Computed values

LAK gives B20 nickel monosilicide (No. 198) a mean density of states in a window of roughly ±0.4 eV centred on EF of 0.319 states/eV per atom.
DFT (r2SCAN) predicts that Te substituting for Se in a sheet of Ta2BSe2 (1 in 14) has a mean density of states in a window of roughly ±0.4 eV centred on EF of 0.316 states/eV per atom.
MS-PBEl gives niobium hemicarbide (Nb2C) (No. 164) a mean density of states in a window of roughly ±0.4 eV centred on EF of 0.447 states/eV per atom.
HSE03 gives Sr3Pt4Ga7 (No. 2) a mean density of states in a window of roughly ±0.4 eV centred on EF of 0.365 states/eV per atom.
DFT (PBEsol) gives neutral Nb on the Sn site (site 1 of 2) in a sheet of NbSn3S8 (36 atoms per supercell) a mean density of states in a window of roughly ±0.4 eV centred on EF of 0.209 states/eV per atom.
HISS gives neutral S on the Rh site in FeRhS4 (No. 14) (24 atoms per supercell) a mean density of states in a window of roughly ±0.4 eV centred on EF of 0.393 states/eV per atom.
TM predicts that a neutral Fe-on-Pt antisite (next to 4 Fe, 4 Ni and 4 Pt) in FePt4Ni3 (P4mm) (32-atom cell) has a mean density of states in a window of roughly ±0.4 eV centred on EF of 1.043 states/eV per atom, a spin polarization near the Fermi level of -44.47 %, a net spin magnetization integrated over the cell of 28.87 Bohr magnetons and a largest local magnetic moment (spin contribution) of 3.087 Bohr magnetons.
DFT (PBEsol) predicts that MoCrAs2P2 (No. 8) has a mean density of states in a window of roughly ±0.4 eV centred on EF of 0.388 states/eV per atom and a ΔE_mix vs. Cm MoCrAs4 and Cm MoCrP4 of 15.34 meV atom⁻¹.
DFT (LDA) predicts that a Ti substitutional on vanadium in rutile vanadium(IV) oxide (No. 136) (1 of 8 replaced) has a mean density of states in a window of roughly ±0.4 eV centred on EF of 0.598 states/eV per atom, a spin polarization near the Fermi level of 49.48 %, a net spin magnetization integrated over the cell of 6.698 Bohr magnetons and a largest local magnetic moment (spin contribution) of 1.124 Bohr magnetons.
DFT (r2SCAN) predicts that In2Ga13Al9N15P9 (No. 8) (pair in the middle configuration) has a mean density of states in a window of roughly ±0.4 eV centred on EF of 0.054 states/eV per atom.
r²SCAN+rVV10 predicts that a neutral Ta vacancy (next to 1 Ta, 3 Ti and 12 V) in TiTa3V8 (P3m1) (36-atom cell) has a mean density of states in a window of roughly ±0.4 eV centred on EF of 1.147 states/eV per atom.
rVV10 predicts that Ti3Nb2W2N7 (No. 156) has a mean density of states in a window of roughly ±0.4 eV centred on EF of 0.379 states/eV per atom.
hybrid DFT (HSE06) predicts that a Pb substitutional on Sn (6-fold site) in SrRuSn3 (No. 107) (1 of 15 replaced) (remark: doubtful: the cells may differ in a second way, such as a distortion that only some of them made, so their differences needn't come from the stated change) has a mean density of states in a window of roughly ±0.4 eV centred on EF of 0.471 states/eV per atom.
r²SCAN+rVV10+SOC predicts that Zr2IrPtSi2 (Pmn21) has a mean density of states in a window of roughly ±0.4 eV centred on EF of 0.451 states/eV per atom.
DFT (PBEsol) predicts that a neutral Bi vacancy in Ti4SnBiN2 (P-6m2) (32-atom cell) has a mean density of states in a window of roughly ±0.4 eV centred on EF of 0.628 states/eV per atom.
DFT (PBEsol) predicts that a neutral N vacancy defect in Ti3InN2 (No. 194) (48 atoms per supercell) has a mean density of states in a window of roughly ±0.4 eV centred on EF of 0.521 states/eV per atom.